DFT results

Within GFN1-xTB (tight binding), SnSi4Ge5 (space group Cm) (remark: doubtful: the gap is so narrow that the bands may be inverted) is found to have a harmonic mean of the directional hole effective masses of 0.117 mₑ.

Within DFT-r2SCAN, CoGe$_{3}$Pd$_{2}$Ti$_{3}$ (space group Amm2) (+2% [001] uniaxial strain, lateral dimensions fixed) is found to have a calculated energy gap of 0.00 eV.